DFT results

amorphous InGaZnO4 of low density (5.53 g/cm³), Ga atom (bonded to 4 O at 1.81 to 1.86 Å) (the highest in coupling of 3 such), defect-free, quenched sample 1 | DFT-r2SCAN (remark: such values missed their lab check; a learned potential made the glass) | ⁷¹Ga NMR quadrupolar coupling parameter C_Q 12.7 MHz | asymmetry ηQ of the quadrupole coupling tensor 0.68